the transition state of the gas-phase ligand exchange SiH3N(CH3)2 + SiF4 → SiH2FN(CH3)2 + SiHF3, singlet path
functional: ωB97X-D3(BJ)
Si-H distance (breaking bond): 1.73 Å
Si-H Mayer bond order (breaking bond): 0.41
Si-F distance (breaking bond): 1.78 Å
Si-F Mayer bond order (breaking bond): 0.68
Si-F distance (forming bond): 1.97 Å
Si-F Mayer bond order (forming bond): 0.43

the gas-phase oxidative addition MoCl4 + SiHCl3 → MoH(SiCl3)Cl4
functional: ωB97X-D3(BJ)
Si-H distance (broken bond, in the product): 2.22 Å
Si-H Mayer bond order (broken bond, in the product): 0.05
Mo-Si distance (new bond in the product): 2.53 Å
Mo-Si Mayer bond order (new bond in the product): 0.87
Mo-H distance (new bond in the product): 1.62 Å
Mo-H Mayer bond order (new bond in the product): 0.83

first transition state in the aqueous cleavage of the Si-H bond of SiH2(NH2)-H (a cluster model of hydrogen-rich nitride or polysilazane) by F⁻, 3 further explicit waters, etchant at 1 mol/L, associative path; at this point: Si-F forms
functional: B3LYP-D4/C-PCM
Si-H distance (bond to the leaving group): 1.481 Å
magnitude of the imaginary frequency: 85 cm-1
Si-F distance (forming bond): 2.320 Å
angle between the forming bond and the bond to the leaving group: 78 degrees